| Crystal | System | Functional | Remark | Vertical (Franck–Condon) transition level from charge state +1 to 0, above E<sub>V</sub> of Si [eV] | Franck-Condon relaxation energy in charge state 0 after the vertical transition from +1 [eV] | Vertical (Franck–Condon) transition level from charge state 0 to +1, above E<sub>V</sub> of Si [eV] | Franck-Condon relaxation energy in charge state +1 after the vertical transition from 0 [eV] | Configuration coordinate displacement ΔQ for the +1/0 transition [amu^½ Å] |
|---|---|---|---|---|---|---|---|---|
| SiO2 on Si(001) under 1.5% biaxial tension | Si dangling bond (backed by three Si, a model of the Pb1 centre) near the interface, distance from interface 1 into the Si: 1.1 Å | HSE06 | one site in one model; this method failed its lab check | 0.37 | 0.33 | -0.25 | 0.29 | 2.8 |